A Pt atom (bonded to 12 Pt at 2.74 to 2.83 Å; 4.6 Å into the electrode from the electrode's outer plane) in a stack of Pt(111)/a-HfO2/Pt(111) was studied in LAK ΔSCF on r²SCAN geometries (remark: atoms' shifts narrowly missed their lab check; one small model of the interface; the stack has a lower, rebuilt form), where its Pt 4f core-level shift relative to the mean binding energy inside the electrode equals 0.01 eV.

the reaction CHNH* → HCN* + H* on Sc/Si-terminated ScSi(010) (axes c < a < b) was studied in harmonic transition-state theory on r²SCAN+rVV10//rev-vdW-DF2 (remark: the same calculation in rev-vdW-DF2 missed its lab check on barriers), where its log10 of the forward rate constant in s⁻¹ at 200 °C equals -2.3, its log10 of the forward rate constant in s⁻¹ at 300 °C equals 0.5, its log10 of the forward rate constant in s⁻¹ at 400 °C equals 2.4 and its log10(k_rev/s⁻¹) at 300 °C, per site at unit coverages equals -0.4.

HI* + Cl* → HCl* + I* over Mo(110) at an Cl precoverage of 8.9 per nm² (1.12 nm² of surface per periodic cell) was studied in RPBE//rev-vdW-DF2 (remark: the layer rearranges into a higher form than its reference, and a lower one may exist), where its activation energy of the reverse reaction from the separately adsorbed products equals 0.98 eV.

gaseous HOCH2CH2OH (name: ethylene glycol) was studied in binary-encounter-Bethe (BEB) theory on Hartree-Fock orbitals with an ωB97M-V threshold (remark: not checked against measurements), where its total electron-impact ionization cross section Q_ion(12 eV) equals 0.126 Å², its total electron-impact ionization cross section Q_ion(15 eV) equals 0.613 Å², its total electron-impact ionization cross section Q_ion(20 eV) equals 2.05 Å², its total electron-impact ionization cross section Q_ion(30 eV) equals 4.78 Å², its total electron-impact ionization cross section Q_ion(50 eV) equals 7.45 Å² and its total electron-impact ionization cross section Q_ion(70 eV) equals 8.31 Å².

Within harmonic transition-state theory on optB88-vdW//rev-vdW-DF2, the reaction HF* → F* + H* on Ni/Si-terminated NiSi(111) (remark: the same calculation in rev-vdW-DF2 missed its lab check on barriers) is found to have a log10 of the forward rate constant in s⁻¹ at 200 °C of 9.6, a log10 of the forward rate constant in s⁻¹ at 300 °C of 9.9, a log10 of the forward rate constant in s⁻¹ at 400 °C of 10.1, a log10(k_rev/s⁻¹) at 300 °C, per site at unit coverages of -8.1 and a log10 γ at 300 °C, γ = reaction probability per gas-surface collision of -1.9.

scission of surface-bound AlH(CH3)F into surface-bound AlHF and CH3 on the Al/Rh termination of RhAl(110) was studied in harmonic transition-state theory on r²SCAN+rVV10//rev-vdW-DF2 (remark: the same calculation in rev-vdW-DF2 missed its lab check on barriers; a bond is so stretched that an adsorbate may be little more than its pieces), where its log10(k_rev/s⁻¹) at 300 °C, per site at unit coverages equals 8.4.

Within r²SCAN+rVV10, polar orthorhombic HfO2 (space group Pca2_1) with 6.25% of the cations replaced by Gd and 3.12% of the anions replaced by F (fully relaxed Hf30Gd2O62F2 supercell, one special quasi-random structure) (remark: not checked against measurements) is found to have a mean optical dielectric constant of 4.64.

Within HSE06 on r²SCAN geometries, an O atom (bonded to 2 Ga and 1 Zn; 3.16 Å from the defect) at interstitial H (charge -1; as H on metal; nearest metals Zn at 1.7 Å, Zn at 1.8 Å, In at 3.1 Å, In at 3.4 Å and Zn at 3.7 Å) in InGaZnO4 (amorphous, low density, 5.24 g/cm³) (remark: such values missed their lab check; a learned potential made the glass; the structure isn't a minimum in HSE06; usually not the lowest form at this charge; includes a lasting rearrangement of the glass) is found to have an oxygen-17 quadrupolar coupling C_Q of 5.23 MHz.

gaseous BH3(NCMe) (name: (acetonitrile)trihydridoboron) was studied in ωB97X-D3(BJ), where its distance between the central B atom and a coordinating H atom equals 1.210 angstrom, its distance between the boron and nitrogen atoms equals 1.585 angstrom, its hydrogen–boron–hydrogen angle equals 114 degrees and its angle H-B-N equals 105 degrees.

Within B2GP-PLYP-D3(BJ)//ωB97X-D3(BJ), the gas-phase dissociative ionization e⁻ + Mo(CO)5(OH2) → Mo(CO)4(OH2) + CO⁺ + 2 e⁻ (remark: not checked against measurements) is found to have a thermochemical threshold Eth(0 K) of 15.54 eV.

Within a mean-field microkinetic model on rev-vdW-DF2 (worse than guessing on published processes), the Ru(CO)5–purge–SiH3N(CH3)2–purge sequence for thermal atomic layer deposition of RuSi on RuSi(110) (CsCl prototype, Ru/Si surface termination) (doses: 10 Pa for 2 s then 100 Pa for 10 s, with 5 s purges) (remark: this model missed its lab check; growth from the precursor alone may be false; the model has no sink for the precursor's carbon, so any that stays limits growth; saturation is unsure, as dense layers rebuild the surface; unlimited, CVD-like growth from an endless supply of gas, with solid C favoured) is found to have a net per-cycle Ru growth at 300 °C of 14000 atoms/nm² and a net per-cycle Si growth at 300 °C of 14000 atoms/nm².

A Ga atom (neighbours O at 1.88, 1.89 and 1.93 Å; nearest metal Zn at 2.98 Å; 1.85 Å from the defect) with the most spin in its sphere at an O vacancy (charge +1; the missing O was bonded to 1 In and 3 Ga; nearest metals Ga at 1.8 Å, Ga at 2.1 Å, Ga at 2.5 Å, In at 2.5 Å and Ga at 3.2 Å) in amorphous In-Ga-Zn oxide (In:Ga:Zn = 1:4:1) was studied in LAK on r²SCAN geometries (remark: a learned potential made the glass; this form is never the stable one in HSE06), where its integrated s spin density within the atom's PAW sphere equals 0.179 electrons, its atomic p spin population (PAW sphere) equals 0.131 electrons and its spin-up minus spin-down d occupation in the atom's PAW sphere equals -0.002 electrons.